Computed values

Q: What does PBE0-D3(BJ)//ωB97X-D3(BJ) give for the gas-phase dissociative electron attachment e⁻ + NiCpF → NiF + Cp⁻ (remark: not checked against measurements)?
A: The thermodynamic energy threshold E_thr at 0 K is 1.98 eV.